DFT results

## Zr-Ru-Co-Ga compound ZrRuCoGa (P-42m, No. 111)
PBEsol results
formation energy per atom: -0.53 eV/atom

## MgAl2Se4 (magnesium aluminum selenide) (Ima2, No. 46), chemically ordered, C2
PET-OMat-S (machine-learned potential) results
formation energy per atom: -0.94 eV/atom

## Sr4Ag3Ga (Pmm2)
PBEsol results
formation energy per atom: -0.30 eV/atom

## Co-Pt-Pd-Ni compound Co2PtPdNi4 (Pmm2, No. 25)
r²SCAN results
formation energy per atom: -0.02 eV/atom

## Sc2MnS (scandium manganese sulfide) (Cmcm, No. 63)
r²SCAN results
formation energy per atom: -0.90 eV/atom

## Ca2LuNi7P3 (calcium lutetium nickel phosphide) (I-4m2, No. 119)
PBEsol results
formation energy per atom: -0.72 eV/atom

## Pb3MgTeSSe2 (C2/m, No. 12)
MACE-MPA-0 (machine-learned potential) results
formation energy per atom: -0.63 eV/atom

## Mg6FeS6O2 (I4/mmm, No. 139)
PBEsol results
formation energy per atom: -1.34 eV/atom

## PdCuSbSeS (Cmc21, No. 36)
r²SCAN results
formation energy per atom: -0.38 eV/atom

## V-Pt compound VPt5 (P4/mmm, No. 123)
r²SCAN results
formation energy per atom: -0.30 eV/atom

## YIn2Ga2As5 (Immm)
PBEsol results
formation energy per atom: -0.26 eV/atom

## Au-Ag-Bi-In compound Au3AgBi2In2 (Cm, No. 8)
PBEsol results
formation energy per atom: -0.02 eV/atom